Simulation summary

With DFT-PBEsol, we obtain for Cd4Hg4S7Se (Pm) an energy of formation of -0.40 eV per atom.

Calculations on SrMg2As2 (P-3m1) with DFT (LDA) yield an energy of formation of -1.06 eV per atom.

With PW91, we obtain for In5AsSb4 (R3m) an energy of formation of -0.15 eV per atom.

With DFT-PBEsol, we obtain for BVC2 (P63mc) an energy of formation of 0.44 eV per atom.

Calculations on ordered W0.5Mo0.5O3 (P21/m) (P21/m-ordered, unlike-pair fraction 33%) with revTPSS (remark: doubtful: it includes the strain energy of another functional's geometry) yield an energy of formation of -1.85 eV per atom.

With LAK, we obtain for MoVP2F2 (P-6m2) (remark: doubtful: it includes the strain energy of another functional's geometry) an energy of formation of -0.77 eV per atom.

Calculations on PbSiPAs (R3m) with r2SCAN+rVV10 (remark: doubtful: it includes the strain energy of another functional's geometry) yield an energy of formation of 0.06 eV per atom.

With DFT (LDA), we obtain for MoVS4 (P-6m2) (remark: doubtful: it includes the strain energy of another functional's geometry) an energy of formation of -1.19 eV per atom.

With revPBE, we obtain for Ge7C (P3m1) (remark: doubtful: it includes the strain energy of another functional's geometry) an energy of formation of 0.36 eV per atom.

With DFT (LDA), we obtain for Sr2Mn2O5 (P4/mmm) (ferromagnetically ordered) an energy of formation of -2.55 eV per atom.

Calculations on NbSTe (P-6m2) with r2SCAN+rVV10 yield an energy of formation of -0.83 eV per atom.

With DFT (LDA), we obtain for YScN2 (P4/mmm) an energy of formation of -2.20 eV per atom.